DFT-r2SCAN run on cubic VCo3(110) (Pm-3m, No. 221), VCo-terminated, with 2 Co beneath finished: vacuum work function = 3.95 eV
DFT-r2SCAN run on tetragonal NdOs2Si2(001) (I4/mmm, No. 139), terminated by half a plane of Nd, with Si beneath finished: vacuum work function = 2.21 eV
DFT-r2SCAN run on Ca2RhAl3 (P63/mmc), (10-11) surface, ending in half a plane of Rh over 2 Al finished: vacuum work function = 3.42 eV
DFT-r2SCAN run on tetragonal CePdSb2(100) (P4/nmm, No. 129), CePdSb2-terminated, with CePdSb2 beneath finished: vacuum work function = 3.94 eV
DFT-r2SCAN run on orthorhombic Ca2ZnSi3(010) (Fmmm, No. 69), terminated by 1.5 Ca (out of 2 Ca), with ZnSi3 beneath finished: vacuum work function = 3.15 eV
DFT-r2SCAN run on C14 SrMg2(10-10), Sr2Mg-terminated, with 2 Mg beneath finished: vacuum work function = 2.77 eV
DFT-r2SCAN run on orthorhombic La3Y2Mg3(011) (Immm, No. 71), terminated by half a plane of Mg, with La and Y beneath finished: vacuum work function = 3.06 eV
r²SCAN+rVV10 run on tetragonal AgIn2AsS2(100) (I-4m2, No. 119), AgIn2AsS2-terminated, with AgIn2AsS2 beneath finished: vacuum work function = 4.80 eV
DFT-r2SCAN run on hexagonal BaGaGe(0001) (P63/mmc, No. 194), Ga-terminated, with Ge beneath finished: vacuum work function = 4.79 eV
DFT-r2SCAN run on cubic niobium mononitride(331) (Fm-3m, No. 225), N-terminated, with Nb beneath finished: vacuum work function = 3.89 eV; vs measured: NbN (Fm-3m): work function 4.72 eV (MOCVD film, few at.% C and O)
DFT-r2SCAN run on Pd5GaP (P4/mmm), (100) surface, ending in Pd3P over Pd2Ga finished: vacuum work function = 4.97 eV
DFT-r2SCAN run on Y3MgZn4 (R-3m), (10-11) surface, ending in half a plane of Zn over Mg finished: vacuum work function = 3.74 eV
DFT-r2SCAN run on tetragonal CuPdOSe(211) (P4/nmm, No. 129), terminated by half a plane of Cu, with PdO beneath finished: vacuum work function = 5.08 eV
DFT-r2SCAN run on W3Mo (Immm), (011) surface, ending in W over W and W finished: vacuum work function = 4.08 eV
DFT-r2SCAN run on hexagonal Ba2Sr3InAl5(0001) (P-6m2, No. 187), terminated by half a plane of Ba, with Al beneath finished: vacuum work function = 2.43 eV
DFT-r2SCAN run on hexagonal Zr3CoNiIrAl3(11-21) (P-6, No. 174), CoIr-terminated, with 2 Zr beneath finished: vacuum work function = 4.16 eV